Computed values

Crystal & Space group & System & Theory & ħω_min of the three F normal modes (frozen host) [meV] & Second-lowest of the three local vibrational mode energies of F (host atoms fixed) [meV] & Vibrational quantum hν of F in a rigid host (stiffest of three modes) [meV] \\
\hline
CuAl$_{2}$ & I4/mcm & F trapped at a vacancy of Al, F adjacent to 2 Al & r2SCAN & 24 & 29 & 55 \\